Computed values

| crystal | space group | case | functional | remark | magnetic moment [μB per atom] |
|---|---|---|---|---|---|
| manganese thiophosphate | - | two-dimensional structure | rSCAN | not the ground state | 0.99 |
| NbVO₄ | Pmn2₁, orthorhombic | +0.75% uniaxial strain along [010] | r2SCAN+rVV10 | - | 0.33 |
| nickel tantalate | P4₂/mnm, tetragonal | spins alternating (001) planes | LDA | - | 0.00 |
| HfCoNiSi2 | I-4m2 | +2.4% biaxial strain in the (110) plane | PBEsol | - | 0.07 |
| Eu₂Cu₉Mn₃As₇ | Pm, monoclinic | - | PBE+U | - | 0.47 |
| Mn2Fe3 | Fmmm | -3.6% biaxial strain in the (001) plane | SCAN | - | 1.57 |
| HfVO₄ | Cmmm, orthorhombic | on the lattice of TiVO4 | BLYP | - | 0.17 |
| skutterudite iron triantimonide | - | - | PBE | - | 0.24 |
| PdCo5GeSi5 | Pmm2 | - | PBE | - | 0.17 |
| Fe₂Ni | C2/m, monoclinic | - | PBEsol | - | 1.78 |
| chromic bromide | - | two-dimensional structure | optB86b-vdW | - | 0.75 |
| WVS₂Se₂ | P3m1, trigonal | +2% biaxial strain in the (0001) plane | SCAN | - | 0.16 |